ordered TiTaSe0.5S0.5 (Imma) / r²SCAN+D3(BJ) / electronic density of states near the Fermi level (within about 0.4 eV) 0.518 states/eV per atom / Γ-point frequency of the computational cell's topmost phonon branch 345.0 1/cm / ΔE_mix vs. P4/nmm TiTaSe and P4/nmm TiTaS 5.544 meV atom⁻¹
Mn8C3N (C2/m) / GGA-PBEsol / electronic density of states near the Fermi level (within about 0.4 eV) 1.061 states/eV per atom / spin polarization near the Fermi level 28.35 % / Hill-averaged shear modulus GH 114.7 GPa / Hill Young's modulus EH 289.4 GPa / Γ-point frequency of the computational cell's topmost phonon branch 734.0 1/cm / largest atomic spin magnetic moment 1.606 μ_B
ordered Hf2.5Ti0.5Fe2Ni (I4/mmm) / GGA-PBEsol / electronic density of states near the Fermi level (within about 0.4 eV) 0.757 states/eV per atom / Hill-averaged shear modulus GH 63.36 GPa / Hill Young's modulus EH 170.2 GPa / Γ-point frequency of the computational cell's topmost phonon branch 258.6 1/cm / ΔE_mix vs. P4/mmm Hf3Fe2Ni and P4/mmm Ti3Fe2Ni 9.580 meV atom⁻¹ / ν_VRH 0.343
CrRh2Sn (I4/mmm) / rev-vdW-DF2+SOC / electronic density of states near the Fermi level (within about 0.4 eV) 0.622 states/eV per atom / largest atomic spin magnetic moment 2.798 μ_B / maximum absolute local orbital moment 0.021 μ_B
Ta8MnMo (P-1) / HSE / electronic density of states near the Fermi level (within about 0.4 eV) 0.682 states/eV per atom / Hill-averaged shear modulus GH 81.98 GPa / Hill Young's modulus EH 218.2 GPa / Γ-point frequency of the computational cell's topmost phonon branch 270.4 1/cm / ν_VRH 0.331 / polycrystalline longitudinal elastic wave velocity vl 4.576 km/s
Y2HfTi3Ir4 (C222) / r²SCAN / electronic density of states near the Fermi level (within about 0.4 eV) 0.830 states/eV per atom / Γ-point frequency of the computational cell's topmost phonon branch 321.2 1/cm / ΔE_mix vs. I4/mmm YTi2Ir2 and I4/mmm YHf2Ir2 12.36 meV atom⁻¹
La6AsPSe4 (C2/m) / r²SCAN+D4 / electronic density of states near the Fermi level (within about 0.4 eV) 0.482 states/eV per atom
Ta4Nb4MnFe (Cmmm) / HISS / electronic density of states near the Fermi level (within about 0.4 eV) 0.567 states/eV per atom
Cu2AlS3 (Cm) / MS0 / electronic density of states near the Fermi level (within about 0.4 eV) 0.539 states/eV per atom
Cu2Al3 (P-3m1) / DFT-LDA / electronic density of states near the Fermi level (within about 0.4 eV) 0.249 states/eV per atom
Hf3Nb5Ru4 (I4/mmm), -1% [001] uniaxial strain / GGA-PBEsol / electronic density of states near the Fermi level (within about 0.4 eV) 0.824 states/eV per atom / energy relative to the unstrained structure 0.876 meV atom⁻¹ / uniaxial normal stress (compression negative) -1.541 GPa
CaMo2O5 (P2_1/m), ε_biax = +1.5% in the (100) plane / r²SCAN+SOC / electronic density of states near the Fermi level (within about 0.4 eV) 0.418 states/eV per atom